Calculations on CaCd₂Se₂S (space group Cmc2₁) with DFT-HSE06 yield a calculated Eg of 2.64 eV.

With r²SCAN+rVV10, we obtain for Mg2CdZnS4 (space group Pmn21) a G-modulus of 22 GPa and an elastic modulus (E) of 58 GPa.